Relaxed structures from a DFT study of Li on Ga's site next to Mn on Ga's site in GaN (P63mc)

They can include metastable forms and reference structures, such as a clean host or a free molecule. Learned potentials proposed many of the starting structures, and made any amorphous part.

A periodic cell (Ga148LiMnN150, net moment 2 μB), relaxed in HSE06:
300
Lattice="15.9242 0 0 -7.9621 13.7908 0 0 0 15.534" pbc="T T T"
Li 0 1.727 0.011
Ga 3.162 1.807 0.004
Ga 6.372 1.836 0.003
Ga 9.552 1.836 0.003
Ga 12.762 1.807 0.004
Ga 4.784 4.594 0.003
Ga 7.962 4.597 0
Ga 11.14 4.594 0.003
Ga -3.196 7.361 0.005
Ga 0 7.36 0.007
Ga 3.195 7.361 0.005
Ga 6.372 7.356 0.002
Ga 9.551 7.356 0.002
Ga -4.78 10.113 0.001
Ga -1.595 10.116 0.001
Ga 1.594 10.116 0.001
Ga 4.779 10.113 0.001
Ga 7.962 10.121 0.001
Ga 0 12.872 -0.001
N -1.582 4.592 1.918
N 1.581 4.592 1.918
N 0 1.843 2.013
N 3.192 1.836 1.956
N 6.372 1.838 1.956
N 9.552 1.838 1.956
N 12.732 1.836 1.956
N 4.774 4.596 1.952
N 7.962 4.596 1.953
N 11.149 4.596 1.952
N -3.184 7.352 1.953
N 0 7.355 1.952
N 3.183 7.352 1.953
N 6.369 7.352 1.954
N 9.555 7.352 1.954
N -4.775 10.108 1.954
N -1.593 10.111 1.953
N 1.592 10.111 1.953
N 4.775 10.108 1.954
N 7.962 10.109 1.954
N -6.368 12.864 1.955
N -3.184 12.869 1.952
N 0 12.87 1.953
N 3.184 12.869 1.952
N 6.367 12.864 1.955
Ga 1.561 0.933 2.562
Ga 4.773 0.918 2.587
Ga 7.962 0.918 2.589
Ga 11.151 0.918 2.587
Ga 14.362 0.933 2.562
Ga 0 3.632 2.574
Ga 3.179 3.665 2.577
Ga 6.368 3.674 2.589
Ga 9.555 3.674 2.589
Ga 12.745 3.665 2.577
Ga -1.59 6.427 2.58
Ga 1.589 6.427 2.58
Ga 4.777 6.433 2.589
Ga 7.962 6.434 2.589
Ga 11.146 6.433 2.589
Ga -3.186 9.193 2.59
Ga 0 9.196 2.589
Ga 3.185 9.193 2.59
Ga 6.37 9.195 2.588
Ga 9.553 9.195 2.588
Ga -4.784 11.955 2.584
Ga -1.595 11.953 2.586
Ga 1.594 11.953 2.586
Ga 4.783 11.955 2.584
Ga 7.962 11.958 2.582
N 1.603 0.913 4.547
N 4.78 0.919 4.544
N 7.962 0.919 4.544
N 11.143 0.919 4.544
N 14.321 0.913 4.547
N 0 3.692 4.548
N 3.182 3.679 4.535
N 6.369 3.678 4.543
N 9.554 3.678 4.543
N 12.742 3.679 4.535
N -1.594 6.434 4.534
N 1.593 6.434 4.534
N 4.777 6.435 4.543
N 7.962 6.434 4.543
N 11.147 6.435 4.543
N -3.184 9.192 4.543
N 0 9.192 4.543
N 3.183 9.192 4.543
N 6.369 9.192 4.542
N 9.555 9.192 4.542
N -4.775 11.948 4.542
N 4.774 11.948 4.542
N 7.962 11.95 4.543
N -1.592 11.95 4.541
N 1.591 11.95 4.541
Ga 0 1.833 5.141
Ga 3.181 1.834 5.17
Ga 6.369 1.837 5.175
Ga 9.554 1.837 5.175
Ga 12.743 1.834 5.17
Ga -1.592 4.596 5.171
Ga 1.591 4.596 5.171
Ga 4.774 4.594 5.173
Ga 7.962 4.596 5.177
Ga 11.15 4.594 5.173
Ga -3.185 7.354 5.173
Ga 0 7.353 5.17
Ga 3.184 7.354 5.173
Ga 6.37 7.355 5.176
Ga 9.554 7.355 5.176
Ga -4.778 10.114 5.175
Ga -1.593 10.114 5.176
Ga 1.593 10.114 5.176
Ga 4.777 10.114 5.175
Ga 7.962 10.115 5.173
Ga -6.369 12.873 5.171
Ga -3.187 12.87 5.174
Ga 0 12.87 5.175
Ga 3.186 12.87 5.174
Ga 6.368 12.873 5.171
N 0 1.838 7.117
N 3.185 1.842 7.134
N 6.37 1.839 7.131
N 9.554 1.839 7.131
N 12.738 1.842 7.134
N -1.597 4.601 7.131
N 1.596 4.601 7.131
N 4.776 4.597 7.131
N 7.962 4.597 7.132
N 11.148 4.597 7.131
N -3.184 7.355 7.131
N 0 7.355 7.131
N 3.183 7.355 7.131
N 6.369 7.354 7.131
N 9.554 7.354 7.131
N -4.777 10.112 7.131
N -1.593 10.114 7.131
N 1.592 10.114 7.131
N 4.777 10.112 7.131
N 7.962 10.111 7.129
N -6.37 12.871 7.132
N -3.185 12.871 7.13
N 0 12.871 7.131
N 3.184 12.871 7.13
N 6.369 12.871 7.132
Ga 0 3.672 7.729
Ga 1.588 0.92 7.754
Ga 4.777 0.919 7.761
Ga 7.962 0.919 7.764
Ga 11.146 0.919 7.761
Ga 14.335 0.92 7.754
Ga 3.185 3.677 7.761
Ga 6.369 3.677 7.764
Ga 9.554 3.677 7.764
Ga 12.738 3.677 7.761
Ga -1.593 6.437 7.76
Ga 1.593 6.437 7.76
Ga 4.778 6.436 7.762
Ga 7.962 6.436 7.765
Ga 11.146 6.436 7.762
Ga -3.186 9.196 7.764
Ga 0 9.197 7.762
Ga 3.185 9.196 7.764
Ga 6.37 9.195 7.764
Ga 9.553 9.195 7.764
Ga -4.779 11.953 7.764
Ga -1.594 11.954 7.765
Ga 1.593 11.954 7.765
Ga 4.778 11.953 7.764
Ga 7.962 11.951 7.761
N 1.583 0.928 9.724
N 4.775 0.921 9.716
N 7.962 0.921 9.719
N 11.148 0.921 9.716
N 14.34 0.928 9.724
N 0 3.679 9.693
N 3.176 3.682 9.728
N 6.366 3.679 9.72
N 9.557 3.679 9.72
N 12.747 3.682 9.728
N -1.59 6.433 9.728
N 1.589 6.433 9.728
N 4.776 6.436 9.719
N 7.962 6.436 9.719
N 11.147 6.436 9.719
N -3.185 9.193 9.72
N 0 9.196 9.718
N 3.184 9.193 9.72
N 6.369 9.194 9.718
N 9.554 9.194 9.718
N -4.779 11.955 9.718
N -1.594 11.954 9.719
N 1.593 11.954 9.719
N 4.778 11.955 9.718
N 7.962 11.952 9.714
Ga 0 1.853 10.334
Ga -1.58 4.593 10.314
Ga 1.579 4.593 10.314
Ga 3.185 1.834 10.352
Ga 6.368 1.838 10.354
Ga 9.555 1.838 10.354
Ga 12.738 1.834 10.352
Ga 4.776 4.599 10.352
Ga 7.962 4.598 10.353
Ga 11.147 4.599 10.352
Ga -3.189 7.357 10.352
Ga 0 7.365 10.352
Ga 3.188 7.357 10.352
Ga 6.37 7.357 10.354
Ga 9.553 7.358 10.354
Ga -4.78 10.117 10.354
Ga -1.594 10.117 10.354
Ga 1.594 10.117 10.354
Ga 4.779 10.117 10.354
Ga 7.962 10.116 10.355
Ga -6.375 12.872 10.353
Ga -3.188 12.872 10.356
Ga 0 12.873 10.356
Ga 3.187 12.872 10.356
Ga 6.374 12.872 10.353
N 3.186 1.84 12.294
N 6.368 1.841 12.306
N 9.555 1.841 12.306
N 12.737 1.84 12.294
N -1.497 4.559 12.328
N 1.496 4.559 12.328
N 4.754 4.597 12.307
N 7.962 4.598 12.307
N 11.169 4.597 12.307
N -3.175 7.34 12.307
N 3.174 7.34 12.307
N 0 7.363 12.306
N 6.366 7.353 12.308
N 9.558 7.353 12.308
N -4.779 10.113 12.306
N -1.595 10.114 12.307
N 1.594 10.114 12.307
N 4.778 10.113 12.306
N 7.962 10.115 12.307
N -6.382 12.887 12.297
N -3.19 12.873 12.308
N 0 12.872 12.308
N 3.189 12.873 12.308
N 6.381 12.887 12.297
N 0 1.956 12.35
Ga 7.962 0.921 12.947
Ga 6.368 3.675 12.945
Ga 9.556 3.675 12.945
Ga 7.962 6.437 12.946
Ga -3.187 9.198 12.946
Ga 0 9.211 12.948
Ga 3.186 9.198 12.946
Ga 6.371 9.196 12.948
Ga 9.552 9.196 12.948
Ga -1.596 11.957 12.947
Ga 1.595 11.957 12.947
Ga 1.626 0.912 13.013
Ga 4.78 0.917 12.955
Ga 11.144 0.917 12.955
Ga 14.298 0.912 13.013
Ga 3.195 3.644 12.958
Ga 12.728 3.644 12.958
Mn 0 3.682 12.951
Ga 4.777 6.436 12.95
Ga 11.146 6.436 12.95
Ga -1.578 6.463 12.961
Ga 1.577 6.463 12.961
Ga -4.786 11.958 12.954
Ga 4.785 11.958 12.954
Ga 7.962 11.958 12.955
N 0 3.826 14.645
N 1.664 0.88 14.882
N 4.797 0.922 14.899
N 7.962 0.92 14.897
N 11.126 0.922 14.899
N 14.259 0.88 14.882
N 3.191 3.672 14.89
N 6.371 3.678 14.895
N 9.553 3.678 14.895
N 12.732 3.672 14.89
N -1.598 6.445 14.896
N 1.597 6.445 14.896
N 4.778 6.433 14.898
N 7.962 6.434 14.897
N 11.145 6.433 14.898
N -3.183 9.189 14.895
N 0 9.192 14.897
N 3.183 9.189 14.895
N 6.37 9.189 14.898
N 9.553 9.189 14.898
N -4.771 11.933 14.898
N 4.771 11.933 14.898
N 7.962 11.946 14.897
N -1.592 11.95 14.897
N 1.591 11.95 14.897
Ga -1.632 4.605 15.515
Ga 1.631 4.605 15.515
Ga -6.373 12.898 15.53
Ga -3.192 12.873 15.53
Ga 3.192 12.873 15.53
Ga 6.372 12.898 15.53

A periodic cell (Ga148LiMnN150, charge -1, net moment 3 μB), relaxed in HSE06:
300
Lattice="15.9242 0 0 -7.9621 13.7908 0 0 0 15.534" pbc="T T T"
Ga 6.37 1.84 -0.001
Ga 4.774 4.597 0.001
Ga 7.953 4.602 0.001
Ga 3.173 7.348 -0.001
Ga 6.366 7.356 0
Ga 9.554 7.363 0.001
Ga -4.777 10.117 0.002
Ga 1.591 10.11 0.001
Ga 4.776 10.109 0
Ga 7.961 10.113 0.002
Ga -6.366 12.87 0.002
Ga 0.001 12.871 -0.001
Ga 3.184 12.861 0.001
Ga 6.376 12.867 0.001
N 9.555 1.839 1.949
N 12.738 1.844 1.921
N 11.151 4.593 1.921
N 0.005 1.832 1.955
N 3.187 1.838 1.952
N 6.372 1.84 1.953
N -1.599 4.593 2.013
N 1.597 4.596 1.954
N 4.78 4.597 1.956
N 7.962 4.598 1.954
N -3.188 7.363 1.955
N 0.002 7.359 1.954
N 3.185 7.355 1.954
N 6.369 7.355 1.954
N 9.553 7.355 1.954
N -4.779 10.116 1.957
N -1.592 10.116 1.952
N 1.594 10.116 1.956
N 4.777 10.113 1.954
N 7.961 10.113 1.955
N -6.368 12.868 1.957
N -3.184 12.872 1.953
N 0.002 12.873 1.953
N 3.186 12.871 1.954
N 6.369 12.87 1.954
Ga 1.589 0.924 2.584
Ga 4.776 0.921 2.585
Ga 7.964 0.921 2.586
Ga 11.154 0.926 2.576
Ga 14.336 0.93 2.574
Ga -0.032 3.695 2.558
Ga 3.176 3.681 2.582
Ga 6.369 3.679 2.588
Ga 9.564 3.681 2.576
Ga 12.773 3.697 2.566
Ga -1.593 6.399 2.558
Ga 1.583 6.43 2.579
Ga 4.774 6.435 2.587
Ga 7.963 6.437 2.588
Ga 11.158 6.434 2.574
Ga -3.183 9.189 2.584
Ga -0.002 9.185 2.582
Ga 3.182 9.191 2.587
Ga 6.369 9.193 2.589
Ga 9.556 9.194 2.588
Ga -1.592 11.95 2.585
Ga -4.777 11.952 2.589
Ga 1.593 11.951 2.588
Ga 4.778 11.952 2.588
Ga 7.963 11.954 2.588
N 1.595 0.917 4.542
N 4.779 0.92 4.541
N 7.964 0.92 4.542
N 11.148 0.918 4.534
N 14.328 0.92 4.535
N 0.009 3.671 4.546
N 3.188 3.677 4.541
N 6.371 3.678 4.543
N 9.554 3.679 4.534
N 12.725 3.669 4.545
N -1.594 6.447 4.546
N 1.592 6.436 4.541
N 4.778 6.436 4.542
N 7.961 6.436 4.542
N 11.145 6.433 4.535
N -3.186 9.197 4.542
N 0.001 9.197 4.541
N 3.185 9.194 4.542
N 6.369 9.194 4.543
N 9.554 9.194 4.543
N -4.776 11.953 4.543
N -1.591 11.954 4.541
N 1.593 11.953 4.543
N 4.777 11.951 4.542
N 7.962 11.951 4.543
Ga -1.593 4.597 5.143
Ga 0 1.843 5.169
Ga 3.184 1.84 5.173
Ga 6.37 1.839 5.176
Ga 9.558 1.841 5.171
Ga 12.738 1.842 5.172
Ga 1.588 4.594 5.17
Ga 4.775 4.596 5.175
Ga 7.964 4.596 5.174
Ga 11.149 4.595 5.172
Ga -3.181 7.353 5.169
Ga -0.005 7.353 5.17
Ga 3.18 7.353 5.173
Ga 6.368 7.354 5.176
Ga 9.558 7.353 5.172
Ga -4.776 10.113 5.175
Ga -1.592 10.112 5.173
Ga 1.591 10.112 5.175
Ga 4.776 10.113 5.176
Ga 7.962 10.113 5.176
Ga -6.369 12.873 5.175
Ga -3.184 12.872 5.176
Ga 0 12.872 5.176
Ga 3.185 12.873 5.174
Ga 6.369 12.875 5.172
N -0.001 1.835 7.13
N 3.186 1.838 7.129
N 6.371 1.839 7.131
N 9.557 1.84 7.13
N 12.738 1.835 7.131
N -1.597 4.595 7.119
N 1.592 4.596 7.13
N 4.777 4.597 7.13
N 7.963 4.596 7.13
N 11.143 4.598 7.131
N -3.188 7.356 7.13
N -0.001 7.355 7.13
N 3.185 7.355 7.128
N 6.369 7.355 7.131
N 9.553 7.355 7.128
N -4.778 10.114 7.129
N -1.592 10.115 7.129
N 1.592 10.113 7.13
N 4.776 10.113 7.131
N 7.961 10.113 7.13
N -6.369 12.87 7.129
N -3.184 12.872 7.13
N 0.001 12.872 7.131
N 3.184 12.872 7.13
N 6.369 12.87 7.128
Ga 1.592 0.92 7.763
Ga 4.777 0.92 7.766
Ga 7.964 0.92 7.766
Ga 11.149 0.92 7.767
Ga 14.332 0.919 7.764
Ga -0.006 3.678 7.756
Ga 3.182 3.678 7.764
Ga 6.369 3.678 7.765
Ga 9.556 3.679 7.767
Ga 12.739 3.677 7.755
Ga -1.595 6.43 7.756
Ga 1.59 6.434 7.762
Ga 4.775 6.435 7.765
Ga 7.962 6.436 7.764
Ga 11.146 6.436 7.764
Ga -3.185 9.194 7.763
Ga -0.002 9.191 7.764
Ga 3.183 9.192 7.765
Ga 6.369 9.193 7.766
Ga 9.555 9.194 7.764
Ga -4.777 11.952 7.765
Ga -1.592 11.951 7.766
Ga 1.592 11.951 7.765
Ga 4.777 11.952 7.764
Ga 7.962 11.952 7.764
N 1.594 0.919 9.714
N 4.778 0.92 9.72
N 7.965 0.921 9.72
N 11.149 0.919 9.725
N 14.331 0.916 9.718
N -0.01 3.678 9.718
N 3.182 3.677 9.717
N 6.369 3.679 9.719
N 9.556 3.68 9.725
N 12.731 3.673 9.716
N -1.597 6.427 9.718
N 1.59 6.435 9.713
N 4.775 6.435 9.718
N 7.96 6.436 9.718
N 11.144 6.437 9.718
N -3.185 9.196 9.714
N -0.002 9.192 9.717
N 3.183 9.192 9.718
N 6.369 9.193 9.719
N 9.554 9.195 9.717
N -4.776 11.953 9.718
N -1.591 11.953 9.72
N 1.593 11.951 9.719
N 4.777 11.95 9.718
N 7.963 11.951 9.717
Ga -1.604 4.59 10.347
Ga 0.002 1.837 10.355
Ga 3.183 1.84 10.358
Ga 6.37 1.84 10.356
Ga 9.556 1.84 10.359
Ga 12.744 1.836 10.358
Ga 1.586 4.597 10.355
Ga 4.772 4.596 10.356
Ga 7.96 4.599 10.357
Ga 11.147 4.603 10.358
Ga -0.003 7.35 10.355
Ga -3.185 7.358 10.355
Ga 3.179 7.352 10.357
Ga 6.366 7.354 10.356
Ga 9.552 7.358 10.356
Ga -4.776 10.114 10.356
Ga -1.592 10.112 10.358
Ga 1.589 10.109 10.356
Ga 4.775 10.111 10.356
Ga 7.962 10.113 10.355
Ga -6.369 12.872 10.356
Ga -3.184 12.872 10.357
Ga 0.001 12.871 10.356
Ga 3.186 12.869 10.357
Ga 6.371 12.868 10.356
N 0.006 1.826 12.294
N 3.186 1.84 12.308
N 6.373 1.84 12.309
N 9.563 1.844 12.311
N 12.767 1.828 12.323
N -1.638 4.571 12.331
N 1.58 4.597 12.296
N 4.773 4.597 12.307
N 7.962 4.599 12.309
N 11.152 4.626 12.324
N -0.006 7.344 12.296
N -3.193 7.366 12.294
N 3.18 7.352 12.307
N 6.365 7.354 12.308
N 9.545 7.366 12.306
N -4.779 10.117 12.306
N -1.591 10.114 12.308
N 1.59 10.11 12.307
N 4.774 10.11 12.308
N 7.959 10.112 12.306
N -6.367 12.869 12.306
N -3.182 12.873 12.309
N 0.003 12.874 12.309
N 3.187 12.87 12.309
N 6.374 12.857 12.306
Ga 4.777 0.922 12.947
Ga 7.966 0.922 12.947
Ga 14.356 0.904 12.948
Ga 6.366 3.68 12.947
Ga 4.771 6.435 12.947
Ga 7.96 6.44 12.947
Ga 11.146 6.465 12.948
Ga 3.181 9.189 12.947
Ga 6.368 9.193 12.945
Ga 9.554 9.2 12.946
Ga 1.592 11.947 12.947
Ga 4.779 11.948 12.947
Ga 7.967 11.948 12.946
Ga -4.776 11.953 12.947
Ga -1.59 11.951 12.947
Ga 1.594 0.919 12.953
Ga 11.152 0.919 12.952
Ga 0.008 3.654 12.999
Ga 3.172 3.681 12.953
Ga 9.557 3.683 12.952
Mn 12.758 3.688 12.97
Ga 1.581 6.429 12.951
Ga -1.608 6.455 12.999
Ga -3.185 9.196 12.953
Ga -0.004 9.182 12.953
N 12.585 3.588 14.706
N 1.604 0.898 14.9
N 4.781 0.92 14.898
N 7.964 0.921 14.898
N 11.14 0.9 14.898
N 14.346 0.904 14.893
N 0.067 3.63 14.875
N 3.202 3.681 14.899
N 6.369 3.679 14.898
N 9.534 3.682 14.898
N 1.594 6.436 14.896
N 4.778 6.438 14.899
N 7.959 6.44 14.899
N -1.6 6.518 14.875
N 11.14 6.456 14.893
N -3.198 9.214 14.9
N 0.011 9.207 14.899
N 3.187 9.193 14.899
N 6.369 9.194 14.898
N 9.551 9.199 14.898
N 4.78 11.947 14.899
N 7.965 11.946 14.898
N -4.776 11.953 14.898
N -1.59 11.955 14.898
N 1.594 11.951 14.898
Ga 3.179 1.844 15.528
Ga 9.559 1.841 15.531
Ga 12.755 1.811 15.504
Ga 0.01 1.87 15.529
Li -1.524 4.637 15.532
Ga 1.559 4.581 15.524
Ga 11.131 4.624 15.504
Ga -3.153 7.349 15.529
Ga -0.03 7.335 15.524
Ga -1.591 10.106 15.528
Ga -3.184 12.872 15.532

A periodic cell (Ga148LiMnN150, charge -2, net moment 4 μB), relaxed in HSE06:
300
Lattice="15.9242 0 0 -7.9621 13.7908 0 0 0 15.534" pbc="T T T"
Ga 0.002 1.835 0
Ga 3.189 1.832 0
Ga 9.554 1.838 0
Ga 12.74 1.838 0.002
Ga -1.594 4.6 0.001
Ga 1.598 4.584 0.003
Ga 4.778 4.594 -0.001
Ga 11.147 4.597 0
Ga 0.013 7.344 -0.001
Ga 6.373 7.356 -0.001
Ga 1.608 10.108 -0.001
Ga 4.792 10.115 0.003
Ga 7.97 10.113 0
Ga 3.181 12.871 0.001
Ga 6.373 12.871 0
N -4.777 10.111 1.947
N -3.183 12.873 1.947
N 0.001 1.836 1.956
N 3.185 1.838 1.956
N 6.371 1.84 1.95
N 9.558 1.841 1.957
N 12.742 1.837 1.957
N -1.591 4.59 1.957
N 1.596 4.589 1.96
N 4.778 4.596 1.955
N 7.963 4.597 1.954
N 11.147 4.593 1.957
N -3.186 7.347 1.95
N 0.007 7.341 1.958
N 3.189 7.353 1.956
N 6.371 7.355 1.955
N 9.554 7.353 1.95
N -1.579 10.105 2.018
N 1.608 10.114 1.958
N 4.786 10.114 1.96
N 7.963 10.113 1.956
N -6.369 12.871 1.952
N 0.007 12.876 1.95
N 3.191 12.873 1.957
N 6.373 12.872 1.956
Ga 1.596 0.915 2.585
Ga 4.782 0.906 2.577
Ga 7.962 0.909 2.579
Ga 11.147 0.918 2.588
Ga 14.334 0.918 2.589
Ga 0.001 3.677 2.589
Ga 3.187 3.673 2.59
Ga 6.371 3.673 2.584
Ga 9.556 3.677 2.587
Ga 12.74 3.678 2.588
Ga -1.593 6.442 2.578
Ga 1.591 6.435 2.587
Ga 4.777 6.436 2.587
Ga 7.967 6.437 2.584
Ga 11.155 6.441 2.579
Ga -3.146 9.21 2.551
Ga -0.022 9.206 2.561
Ga 3.184 9.195 2.587
Ga 6.375 9.194 2.59
Ga 9.568 9.197 2.577
Ga -4.764 11.944 2.57
Ga -1.587 11.911 2.551
Ga 1.586 11.949 2.578
Ga 4.778 11.952 2.589
Ga 7.968 11.951 2.585
N 1.592 0.92 4.542
N 4.776 0.923 4.537
N 7.964 0.924 4.538
N 11.148 0.92 4.544
N 14.332 0.919 4.545
N 0.001 3.676 4.545
N 3.186 3.677 4.546
N 6.369 3.679 4.541
N 9.554 3.678 4.543
N 12.739 3.676 4.544
N -1.591 6.432 4.54
N 1.597 6.431 4.545
N 4.778 6.435 4.544
N 7.961 6.435 4.541
N 11.144 6.432 4.538
N -3.195 9.186 4.542
N 0.016 9.184 4.547
N 3.191 9.192 4.545
N 6.37 9.193 4.546
N 9.551 9.193 4.537
N -4.779 11.953 4.534
N -1.591 11.964 4.542
N 1.596 11.953 4.54
N 4.779 11.952 4.545
N 7.962 11.952 4.542
Ga -1.59 10.112 5.137
Ga 0.001 1.838 5.178
Ga 3.187 1.837 5.174
Ga 6.37 1.837 5.171
Ga 9.553 1.838 5.174
Ga 12.739 1.839 5.178
Ga -1.592 4.6 5.175
Ga 1.593 4.598 5.179
Ga 4.778 4.597 5.178
Ga 7.962 4.597 5.176
Ga 11.146 4.599 5.174
Ga -3.185 7.359 5.166
Ga 0.001 7.358 5.172
Ga 3.183 7.356 5.179
Ga 6.37 7.355 5.178
Ga 9.556 7.356 5.171
Ga -4.773 10.11 5.162
Ga 1.59 10.11 5.172
Ga 4.777 10.112 5.179
Ga 7.965 10.112 5.174
Ga -6.365 12.869 5.171
Ga -3.18 12.869 5.162
Ga -0.003 12.87 5.166
Ga 3.182 12.869 5.175
Ga 6.371 12.87 5.178
N -0.001 1.84 7.132
N 3.182 1.842 7.129
N 6.368 1.842 7.126
N 9.554 1.841 7.129
N 12.739 1.839 7.132
N -1.594 4.595 7.13
N 1.591 4.599 7.134
N 4.775 4.599 7.133
N 7.96 4.598 7.131
N 11.145 4.596 7.129
N -3.187 7.349 7.122
N -0.001 7.353 7.129
N 3.182 7.357 7.135
N 6.367 7.355 7.133
N 9.551 7.355 7.126
N -4.785 10.116 7.119
N -1.593 10.114 7.11
N 1.594 10.115 7.129
N 4.775 10.114 7.134
N 7.958 10.114 7.129
N -6.373 12.873 7.126
N -3.191 12.876 7.119
N 0.004 12.876 7.122
N 3.186 12.873 7.13
N 6.368 12.872 7.132
Ga -3.186 9.195 7.744
Ga -1.594 11.952 7.744
Ga 1.592 0.919 7.766
Ga 4.776 0.919 7.762
Ga 7.96 0.919 7.763
Ga 11.144 0.919 7.767
Ga 14.331 0.92 7.769
Ga -0.002 3.68 7.77
Ga 3.182 3.679 7.769
Ga 6.368 3.677 7.768
Ga 9.553 3.678 7.767
Ga 12.738 3.68 7.767
Ga -1.594 6.439 7.765
Ga 1.586 6.44 7.774
Ga 4.772 6.438 7.772
Ga 7.961 6.438 7.768
Ga 11.147 6.438 7.763
Ga -0.005 9.196 7.761
Ga 3.178 9.197 7.774
Ga 6.367 9.196 7.769
Ga 9.555 9.195 7.762
Ga -4.777 11.952 7.758
Ga 1.589 11.952 7.765
Ga 4.774 11.953 7.77
Ga 7.962 11.952 7.766
N 1.59 0.921 9.718
N 4.774 0.926 9.712
N 7.96 0.926 9.713
N 11.145 0.922 9.719
N 14.33 0.92 9.721
N -0.003 3.679 9.721
N 3.181 3.681 9.721
N 6.366 3.681 9.72
N 9.551 3.679 9.719
N 12.736 3.678 9.719
N -1.597 6.435 9.713
N 1.585 6.441 9.725
N 4.771 6.439 9.724
N 7.957 6.437 9.72
N 11.14 6.434 9.713
N -3.198 9.19 9.689
N -0.006 9.197 9.711
N 3.176 9.198 9.725
N 6.364 9.196 9.721
N 9.547 9.193 9.712
N -4.781 11.954 9.706
N -1.596 11.966 9.689
N 1.591 11.956 9.713
N 4.774 11.954 9.721
N 7.96 11.953 9.718
Ga -1.612 10.124 10.335
Ga -0.001 1.841 10.359
Ga 3.184 1.84 10.358
Ga 6.367 1.838 10.358
Ga 9.55 1.839 10.358
Ga 12.736 1.841 10.358
Ga -1.596 4.603 10.361
Ga 1.587 4.604 10.364
Ga 4.773 4.6 10.36
Ga 7.959 4.598 10.358
Ga 11.144 4.601 10.358
Ga -3.188 7.36 10.352
Ga -0.014 7.366 10.38
Ga 3.174 7.361 10.367
Ga 6.365 7.357 10.36
Ga 9.554 7.358 10.358
Ga -4.777 10.113 10.35
Ga 1.576 10.119 10.38
Ga 4.769 10.114 10.364
Ga 7.961 10.113 10.358
Ga -6.367 12.87 10.356
Ga -3.185 12.871 10.35
Ga -0.006 12.871 10.352
Ga 3.178 12.871 10.361
Ga 6.367 12.871 10.359
N -1.648 10.145 12.24
N -0.001 1.838 12.31
N 3.182 1.842 12.307
N 6.367 1.842 12.308
N 9.553 1.843 12.308
N 12.739 1.839 12.309
N -1.601 4.583 12.31
N 1.592 4.594 12.312
N 4.774 4.6 12.312
N 7.959 4.599 12.31
N 11.142 4.596 12.308
N -3.192 7.346 12.29
N -0.025 7.317 12.317
N 3.175 7.36 12.317
N 6.365 7.356 12.312
N 9.55 7.356 12.308
N -4.796 10.118 12.287
N 4.78 10.115 12.312
N 7.958 10.114 12.307
N 1.612 10.153 12.318
N -6.374 12.874 12.306
N -3.198 12.885 12.287
N 0.005 12.882 12.29
N 3.193 12.886 12.31
N 6.37 12.872 12.31
Ga 1.594 0.918 12.946
Ga 11.145 0.924 12.948
Ga 14.331 0.92 12.946
Ga -0.003 3.68 12.948
Ga 3.181 3.677 12.949
Ga 6.367 3.676 12.948
Ga 9.553 3.678 12.948
Ga 12.734 3.677 12.948
Ga 7.962 6.439 12.948
Ga 6.368 9.197 12.949
Ga -4.77 11.948 12.941
Ga 4.773 11.953 12.948
Ga 7.964 11.951 12.946
Ga 4.775 0.912 12.951
Ga 7.958 0.912 12.952
Ga -1.605 6.433 12.952
Ga 1.571 6.445 12.959
Ga 4.767 6.441 12.95
Ga 11.151 6.442 12.951
Ga -3.188 9.199 12.967
Mn -0.065 9.232 13.021
Ga 3.166 9.208 12.959
Ga 9.56 9.199 12.951
Ga -1.598 11.952 12.967
Ga 1.588 11.964 12.952
N 0.174 9.093 14.847
N 1.59 0.918 14.899
N 4.767 0.932 14.899
N 7.977 0.935 14.899
N 11.152 0.923 14.901
N 14.333 0.919 14.9
N 0 3.67 14.902
N 3.189 3.67 14.901
N 6.371 3.678 14.9
N 9.556 3.677 14.9
N 12.739 3.671 14.901
N -1.592 6.422 14.903
N 1.613 6.399 14.907
N 4.782 6.433 14.902
N 7.962 6.434 14.9
N 11.141 6.415 14.899
N -3.25 9.148 14.855
N 3.227 9.194 14.907
N 6.378 9.194 14.901
N 9.539 9.196 14.899
N -4.779 11.953 14.89
N -1.586 12.031 14.855
N 1.605 11.959 14.903
N 4.783 11.956 14.902
N 7.962 11.954 14.899
Ga 6.371 1.826 15.525
Ga 7.964 4.596 15.532
Ga -3.179 7.393 15.517
Ga 3.182 7.357 15.531
Ga 9.566 7.36 15.525
Ga -4.734 10.095 15.512
Li -1.606 10.121 15.509
Ga -3.147 12.843 15.512
Ga -0.03 12.847 15.517
Ga -6.356 12.863 15.529
